Computed values

According to DFT-HSE06, MgZnO2 (I-42d) (under +0.75% of biaxial strain in the (001) plane) has a calculated widest gap in the density of states around EF of 3.684 eV and a calculated electronic gap between occupied and empty levels of 3.684 eV. As measured, Mg0.5Zn0.5O (alloy) has a band gap of 4.5 eV (film).
According to r²SCAN+SOC, YTi2Ir2 (I4/mmm) has a D(E) averaged from about 0.2 eV below to about 0.2 eV above EF of 0.888 states/eV per atom.
According to DFT-r2SCAN, a neutral P_Co center in RhCoP (P4/nmm) (24-atom cell) has a mean outward displacement of first-shell atoms from the defect site of -0.002 Å and a maximum host-atom displacement of 0.211 Å.
According to PET-OMAD-S (machine-learned potential), Ti substituting for Hf in Hf4AlP (P4/mcc) (1 in 16) has a ΔE_sub of 0.23 eV.
At the r²SCAN+rVV10 level, a Ta_Hf center (6-fold site) in HfGeSiN4 (Cm) (1 in 4) shows a calculated widest gap in the density of states around EF of 1.851 eV and a calculated electronic gap between occupied and empty levels of 0.000 eV.
According to DFT-r2SCAN, Ga substituting for Mg in Ca2MgAg4Al3 (P-4m2) (1 in 4) has a lattice parameter along the a axis of 4.384 Å, a c lattice constant of 11.02 Å, a ⟨d⟩ from the doped site to its 4 NNs of 2.622 Å and an atomic volume change ΔΩ/Ω0 of -0.856 %.
According to DFT-PBEsol, Be2Zn2TeSe3 (Pm) has a volume per atom of 20.8 Å3/atom.
At the DFT-HSE06 level, the MgZn2Te3(100) surface (I-4m2) (8.7 Å film) shows a calculated lowest direct band-gap energy E_dir of 2.808 eV.